At the r²SCAN level, perovskite LaLuO3 shows a thermal expansion at 300 K (a) of 4.5 ppm/K, a thermal expansion at 300 K (b) of 6.2 ppm/K and a thermal expansion at 300 K (c) of 11.6 ppm/K. Experiment gives LaLuO3 (Pnma) a linear thermal expansion coefficient of 4.1 10⁻⁶/K (perovskite, 298 to 1273 K, average over range).
According to r²SCAN+U, MgNi2O4 (I41/a) has a thermal expansion at 300 K (a) of 4.7 ppm/K, a thermal expansion at 300 K (b) of 4.7 ppm/K and a thermal expansion at 300 K (c) of 9.3 ppm/K.
At the r²SCAN level, orthorhombic YF3 (Pnma) shows a thermal expansion at 300 K (a) of 0.5 ppm/K, a thermal expansion at 300 K (b) of 11.8 ppm/K and a thermal expansion at 300 K (c) of 32.0 ppm/K.
At the r²SCAN level, monoclinic Al4O8Ti (C2/m, no. 12) shows a thermal expansion at 300 K (a) of 2.3 ppm/K, a thermal expansion at 300 K (b) of 6.6 ppm/K and a thermal expansion at 300 K (c) of 4.9 ppm/K.
At the r²SCAN level, MnAl6 (Cmcm) shows a thermal expansion at 300 K (a) of 13.6 ppm/K, a thermal expansion at 300 K (b) of 19.8 ppm/K and a thermal expansion at 300 K (c) of 14.8 ppm/K.
At the r²SCAN level, Ba(O2)3 (C2/c) shows a thermal expansion at 300 K (a) of 92.0 ppm/K, a thermal expansion at 300 K (b) of 48.0 ppm/K and a thermal expansion at 300 K (c) of 11.6 ppm/K.
At the r²SCAN+rVV10 level, chalcopyrite-ordered AsGa2Sb shows a thermal expansion at 300 K (a) of 6.1 ppm/K, a thermal expansion at 300 K (b) of 6.1 ppm/K and a thermal expansion at 300 K (c) of 6.7 ppm/K.
According to r²SCAN, orthorhombic B6Ta5 (Cmmm, no. 65) has a thermal expansion at 300 K (a) of 3.9 ppm/K, a thermal expansion at 300 K (b) of 5.7 ppm/K and a thermal expansion at 300 K (c) of 5.8 ppm/K.